DFT results

With PBE0-D3(BJ)//ωB97X-D3(BJ), we obtain for gaseous (SiMe2OMe)2O (name: 1,3-dimethoxytetramethyldisiloxane) (remark: not checked against measurements; the ion is at best metastable) an adiabatic EA with the anion optimized to a complex of weakly interacting fragments of -0.43 eV and a vertical detachment energy of the anion (weakly bound fragments) of 3.90 eV.
With ωB97M-V//ωB97X-D3(BJ), we obtain for gaseous Sc(vinyl)2 (name: divinylscandium) (remark: not checked against measurements) an ionization energy (adiabatic) of 5.53 eV.
Calculations on gaseous RhF3 (name: rhodium trifluoride) with ωB97M-V//ωB97X-D3(BJ) (remark: the singlet is spin-contaminated, so the true gap is probably about twice this) yield a triplet-to-singlet electronic energy change of 0.36 eV.
With PBE0-D3(BJ)/SMD//B3LYP-D4, we obtain for the wet-etch step in which aqueous HF cleaves the Si-Si bond of the Si(GeH3)2(OH)-SiH3 cluster representing SiGe (plus 3 explicit H2O, etchant conc. 1 M, proceeding associatively) (remark: this method missed its lab check) a ΔGRC relative to isolated reactants (T = 25 °C) of 14.3 kJ mol⁻¹, a first transition-state Gibbs energy referenced to infinitely separated reactants (silicon–fluorine bond formation and 2 hydrogen transfers, 25 °C) of 61.1 kJ mol⁻¹, a ΔG(separated reactants → intermediate adduct) at 25 °C of 56.8 kJ mol⁻¹, a relative Gibbs energy of TS2 at 25 °C (Si-Si bond cleavage and 2 H transfers, separated reactants = 0) of 99.2 kJ mol⁻¹ and a G(product complex) − G(separated reactants) at 25 °C of -65.8 kJ mol⁻¹.